First-principles data

| Formula | Symmetry | System | Method | Remark | Result |
|---|---|---|---|---|---|
| Ag$_4$CuInSn$_2$ | Pm, #6 | under biaxial strain of -3% in the (010) plane | DFT (PBE) | - | volume 19.7 Å³ per atom |
| FeCo$_3$B$_4$ | Pm, #6 | - | DFT (PBEsol) | - | mean distance from the Co site to its 7 nearest neighbours 2.093 Å |
| Hf2NbCN2 | Imm2 | - | DFT (PBE) | - | volume 11.6 Å³ per atom |
| FeAsCl | Pmn21 | - | DFT (PBEsol) | - | volume 15.7 Å³ per atom |
| InNbC$_2$ | P6$_3$mc, #186 | (0001)-plane biaxial strain: -4.5%, cell clamped out of plane | DFT (PBEsol) | - | computed smallest direct gap 1.356 eV |
| ordered Cd$_{0.5}$Zn$_{0.5}$S$_{0.75}$Se$_{0.25}$ | P3m1, #156 | under biaxial strain of +0.5% in the (0001) plane | DFT (PBEsol) | - | computed band gap 0.78 eV |
| Ti6C5N | P-3m1 | - | SevenNet-0 (machine-learned potential) | without LO-TO splitting | highest zone-center phonon frequency 702 cm⁻¹ |
| SnSTe | P3m1, #156 | external pressure of 6 GPa | vdW-DF-cx | - | volume 23.5 Å³ per atom |